{"compound": "monoclinic B4Br4P2", "space_group": "P21/c", "method": "r²SCAN+rVV10", "energy above hull [meV/atom]": 256, "cohesive energy [eV/atom]": 4.08, "density [g/cm³]": 2.90}
{"compound": "orthorhombic Au5Ba2In3", "space_group": "Ibam", "method": "DFT-r2SCAN", "field gradient Vzz (Ba) [×10²¹ V/m²]": 1.40, "field gradient's asymmetry (Ba)": 0.06, "quadrupole coupling size (Ba) [MHz]": 7.99, "highest NQR line (Ba) [MHz]": 4.00}
{"compound": "tetragonal B5Pd14Y2", "space_group": "I41/amd", "method": "DFT-r2SCAN", "reflectance (450 nm) [%]": 49, "reflectance (550 nm) [%]": 55, "reflectance (633 nm) [%]": 56, "reflectance (650 nm) [%]": 56}
{"compound": "monoclinic I4InYb", "space_group": "P2/m", "method": "r²SCAN+rVV10", "calculated band gap [eV]": 0.00}
{"compound": "monoclinic AgPdSe4", "space_group": "P2/c", "method": "DFT-r2SCAN", "volume [Å³/atom]": 22.6}
{"compound": "monoclinic AsLa4SSb2", "space_group": "P2/m", "method": "r²SCAN+rVV10", "bulk modulus [GPa]": 66}
{"compound": "hexagonal Cu2GaSc", "space_group": "P63/mmc", "method": "DFT-r2SCAN", "calculated band gap [eV]": 0.00}
{"compound": "tetragonal CoMnO8Pa2", "space_group": "I-4", "method": "DFT-HSE06", "calculated least direct gap [eV]": 2.45, "calculated band gap with spin-orbit coupling [eV]": 2.10}